DFT results

DFT (r2SCAN) gives zirconium on the palladium site (ZrPd) in orthorhombic PdSe2 [Pbca, no. 61] (1 in every 8 substituted) (remark: doubtful) a substitution energy of -1.8 eV. DFT (PBEsol) predicts that Ga substituting for B in CrB-type NbB [Cmcm] (1 in 14) (remark: doubtful: two programs disagree under PBEsol) has a substitution energy of 2.4 eV. DFT-LDA gives Sb substituting for Si in FeSi [Pm-3m] (1 in 16) (remark: doubtful: it includes the strain energy of another functional's geometry) a substitution energy of 4.1 eV. r2SCAN-L predicts that phosphorus on the sulfur site (PS) (site 1 of 4) in S8 Sn3 Ta1 [P2/m, no. 10] (1 in every 16 substituted) (remark: doubtful: it includes the strain energy of another functional's geometry) has a substitution energy of 2.1 eV. PET-OMat-S (machine-learned potential) gives Te substituting for Sb in Al8PAs6Sb [Pmm2] (1 in 4) a substitution energy of -0.5 eV. hybrid DFT (HSE06) gives cadmium on the gallium site (CdGa) in Ga2 Mg5 [C2/c, no. 15] (1 in every 8 substituted) a substitution energy of 0.3 eV. r2SCAN+D3(BJ) predicts that S substituting for O (site 1 of 6) in Y4Zr3O12 [P-1] (1 in 24) (remark: doubtful: it includes the strain energy of another functional's geometry) has a substitution energy of 3.5 eV. PET-OMat-S (machine-learned potential) predicts that silicon on the aluminum site (SiAl) (site 4 of 4) in Al7 As5 N2 [Cm, no. 8] (1 in every 14 substituted) has a substitution energy of 0.8 eV. PBEsol+D3 predicts that indium on the gallium site (InGa) (next to 1 As and 3 P) in As1 Ga3 P2 [P63mc, no. 186] (1 in every 24 substituted) (remark: doubtful: it includes the strain energy of another functional's geometry) has a substitution energy of 0.5 eV. PET-OMat-S (machine-learned potential) predicts that zinc on the aluminum site (ZnAl) (site 3 of 3) in Al5 Ga1 P6 [P-4m2, no. 115] (1 in every 20 substituted) has a substitution energy of 1.1 eV. DFT (r2SCAN) predicts that iron on the cobalt site (FeCo) in Co1 Ge2 Pt1 [P21/m, no. 11] (1 in every 8 substituted) has a substitution energy of 0.7 eV. r2SCAN+SOC gives cadmium on the gallium site (CdGa) in As4 Ga2 Sr3 [C2/m, no. 12] (1 in every 6 substituted) a substitution energy of 0.4 eV. TM predicts that titanium on the tantalum site (TiTa) in Co1 Ta2 [I4/mcm, no. 140] (1 in every 16 substituted) (remark: doubtful: it includes the strain energy of another functional's geometry) has a substitution energy of 0.1 eV. SevenNet-l3i5 (machine-learned potential) predicts that F substituting for N (site 3 of 3) in Ti5NbC3N3 [P3m1] (1 in 12) has a substitution energy of -0.8 eV. DFT (r2SCAN) gives Y substituting for Yb in YbAu2 [I4/mmm] (1 in 9) (remark: doubtful) a substitution energy of -0.4 eV. PET-OMat-S (machine-learned potential) gives cadmium on the calcium site (CdCa) in Ag1 Au2 Ca2 In3 Y1 [Cm, no. 8] (1 in every 6 substituted) a substitution energy of 1.5 eV. MACE-MPA-0 (machine-learned potential) gives germanium on the indium site (GeIn) (next to 3 Ag, 12 Cu and 1 In) in Ag1 Cu8 In3 [P3m1, no. 156] (1 in every 9 substituted) a substitution energy of 0.6 eV. DFT (PBEsol) gives ruthenium on the tantalum site (Ru(Ta)) in O5 Ta1 V1 [Pnma, no. 62] (1 in every 4 substituted) a substitution energy of 7.6 eV. DFT (r2SCAN) predicts that arsenic on the zinc site (AsZn) (site 1 of 8) in S1 Zn1 [P3m1, no. 156] (1 in every 24 substituted) has a substitution energy of 4.3 eV. hybrid DFT (HSE06) predicts that oxygen on the nitrogen site (ON) (site 2 of 2) in As3 Ga6 N2 P1 [P1, no. 1] (1 in every 4 substituted) has a substitution energy of -1.9 eV. DFT (r2SCAN) predicts that aluminum on the copper site (AlCu) in Cu2 Si1 Te4 [P-42m, no. 111] (1 in every 8 substituted) has a substitution energy of -1.3 eV. r2SCAN+D3(BJ) predicts that silicon on the silver site (SiAg) in tetragonal AgInSe2 (1 in every 10 substituted) (remark: doubtful) has a substitution energy of 2.6 eV. hybrid DFT (HSE06) gives Au substituting for Ni in LaNiCuGa [R3m] (1 in 8) a substitution energy of -0.3 eV. MS1 gives N substituting for C in Zr4RuAlC2 [P-6m2] (1 in 8) (remark: doubtful: it includes the strain energy of another functional's geometry) a substitution energy of -1.9 eV. DFT (r2SCAN) gives magnesium on the zinc site (MgZn) in Li1 O2 Rb1 Zn1 [C2/m, no. 12] (1 in every 6 substituted) a substitution energy of -2.1 eV. hybrid DFT (HSE06) gives selenium on the antimony site (SeSb) (site 1 of 2) in In4 P3 Sb1 [P1, no. 1] (1 in every 4 substituted) (remark: doubtful) a substitution energy of -0.3 eV. r2SCAN+D3(BJ)-ATM+SOC gives gold on the silver site (AuAg) (site 1 of 2) in Ag2 Be1 Si1 Te4 [I-4, no. 82] (1 in every 16 substituted) (remark: doubtful: it includes the strain energy of another functional's geometry) a substitution energy of 0.3 eV. DFT-LDA predicts that antimony on the bismuth site (SbBi) in As1 Bi1 Ca2 O6 [Cmc21, no. 36] (1 in every 4 substituted) (remark: doubtful: it includes the strain energy of another functional's geometry) has a substitution energy of -0.2 eV. SOGGA11 predicts that platinum on the rhodium site (PtRh) in Rh1 Si2 [C2/m, no. 12] (1 in every 12 substituted) (remark: doubtful: it includes the strain energy of another functional's geometry) has a substitution energy of 0.1 eV. DFT (PBEsol) gives platinum on the iridium site (PtIr) (next to 4 Ir and 4 Ni) in Ir5 La2 Ni5 [Pmmm, no. 47] (1 in every 10 substituted) a substitution energy of -0.4 eV. DFT (r2SCAN) predicts that N substituting for O (next to 1 Mo) in VMoO5 [Cm] (1 in 20) has a substitution energy of 3.1 eV. DFT (PBEsol) predicts that gallium on the cobalt site (GaCo) (next to 8 Co) in Co5 Fe3 [R-3m, no. 166] (1 in every 20 substituted) has a substitution energy of -1.1 eV.